| formula | case | method | remark | result |
|---|---|---|---|---|
| C2H2 adsorbed on the clean Ru(0001) surface | coverage 0.99 per nm², intact | RPBE | the same calculation in r2SCAN+rVV10 missed its lab check | electronic adsorption energy ΔE_ads, exothermic negative -2.46 eV |
| gas-phase reaction V(OtBu)4 + H2O → V(OH)(OtBu)3 + tBuOH | - | ωB97M-V//PBE0-D3(BJ) | not checked against measurements; the barrier from the reactants' complex may be much higher | one-step activation enthalpy at 298 K relative to the separated reactants 41.1 kJ/mol; single-step activation free energy from separated reactants at 298 K and 1 bar 92 kJ/mol; single-step activation free energy from separated reactants at 500 K and 1 bar 125 kJ/mol; single-step activation free energy from separated reactants at 700 K and 1 bar 157 kJ/mol |
| non-crystalline InGaZnO4 carrying 6.9 OH per nm² of surface | Si atom (in Cl5Si2; bonded to 3 Cl and Si) of reacted Si2Cl6 (split into Cl5Si2 (on O) and Cl (on Ga)), coverage 0.86 per nm² | r2SCAN+rVV10 | one small patch, and a learned potential made the glass; the surface is metastable, as it has a lower form; other products may be lower | minimum Si–Cl bond length 2.03 angstrom; longest Si–Cl bond 2.06 angstrom; silicon–silicon bond length 2.36 angstrom; z − z(top heavy atom of the adsorbate-free surface) 2.6 angstrom |
| Ne + La system (two neutral atoms in free space) | lowest electronic state found, classical scattering by the repulsive part of the potential, by centre-of-mass energy | scalar-relativistic r2SCAN | not checked against measurements | diffusion cross section at 100 eV 3.49 Å²; diffusion cross section at 300 eV 2.09 Å²; diffusion cross section at 1000 eV 1.06 Å²; diffusion cross section at 3000 eV 0.497 Å² |
| gallium nitride (GaN) | silver atom occupying a gallium lattice site (Ag_Ga), charge -2, no free-carrier scattering, 1e20 defects/cm³, averaged over directions | HSE06 (partly with r2SCAN force constants) + T-matrix and Boltzmann transport | the same calculation in r2SCAN missed its lab check on dopants that give free carriers | lattice thermal conductivity κL at room temperature in the mass-only approximation for defect scattering 183 W/m-K |
| solid Ti(C7H9N)Br4 (C7H9N has SMILES Cc1cccc(C)n1) | molecular crystal, space group C2, 2 formula units per primitive cell | r2SCAN-D4//rev-vdW-DF2 | the same calculation in rev-vdW-DF2 missed its lab check on differences between like compounds | static energy of sublimation ΔE_sub, phonons and molecular vibrations excluded 108.3 kJ/mol; latent heat of sublimation at 298 K 104.0 kJ/mol; D4 dispersion contribution to the static sublimation energy 58.1 kJ/mol |
| interstitial O2 in amorphous InGaZnO_x (In:Ga:Zn = 5:1:3) | at a site beside a void where it rests at charge 0 as a triplet O2 molecule, with O bonded to Zn at 2.47 Å, In at 2.64 Å, and O bonded to Zn at 2.40 Å | r²SCAN | a learned potential made the glass; not checked against measurements, and a related check on crystals missed; one site in one model; includes a lasting rearrangement of the glass; in a larger cell the conduction band may take its electrons | effective electron–electron correlation energy U 0.64 eV |
| a free-standing (010) film of 8 cation layers cut from polar orthorhombic (Pca21) HfO2 | polar axis c, with 2 × (O replaced by 2 F) on each face per 26 Å² cell | r2SCAN+rVV10 | not checked against measurements | normalised mid-film polar displacement δ/δ_bulk along the bulk displacement direction 83 %; magnitude of the in-plane cation off-centering relative to the anions at the slab center 0.239 angstrom; magnitude of the out-of-plane cation–anion polar displacement at the film center 0.000 angstrom |
| gaseous Se(OMe) | name: methoxoselenium | ωB97M-V//ωB97X-D3(BJ) | - | Se 4p character of the excess-electron orbital in the relaxed anion 85 %; O 2p character of the excess-electron orbital in the relaxed anion 12 %; rms radius of the added electron's orbital at the anion equilibrium geometry 1.6 angstrom |
| one Pb atom on free-standing monolayer 1H-WS2 with one W vacancy | - | HSE06+rVV10 on r2SCAN+rVV10 geometries | not checked against measurements; leaving the opening costs more | ΔE‡ for passage through the sheet, relative to the landing site 1.43 eV |
| gas-phase reaction CH3NHCH2CH2N(CH3)CH3 → CH3NHCH2CH2NCH3 + CH3 | - | r2SCAN+rVV10//PBE0-D3(BJ) | not checked against measurements | ΔHr(T = 298 K) 277.8 kJ/mol |
| gallium arsenide (GaAs) | fluorine atom occupying an arsenic lattice site (F_As), charge +1, spin 1/2, about Cs symmetry, nucleus: Ga with 3 As at 2.45 to 2.48 Å, with the most spin | DD-PBE0 on HSE06 geometries | this charge is never the stable one | integrated spin magnetization in the atom's Voronoi volume 0.360 electrons |